Computed values

formula & symmetry & functional & atomic volume [Å³/atom] \\
\hline
InSc2Lu2N5 & R3m, rhombohedral & r2SCAN & 12 \\
ZnNb2Ta3 & P4/mmm, tetragonal & HSE06 & 17 \\
InSrBa & F-43m, cubic & r2SCAN & 47 \\
AlLaF6 & Fm-3m, cubic & r2SCAN & 18 \\